At the MS-B86bl level, Ga2In4AsSb5 (Pmm2) shows a V/N of 32.3 Å³ per atom.
According to r²SCAN, CoPtNi2 (I-4m2) has a V/N of 12.0 Å³ per atom.
At the SevenNet-l3i5 (machine-learned potential) level, Ir6CrV (P4/mmm, tetragonal) shows a V/N of 14.1 Å³ per atom.
According to N12, GaIn3As2Sb2 (Amm2, orthorhombic) (biaxially strained by +1% in the (010) plane) has a V/N of 30.3 Å³ per atom.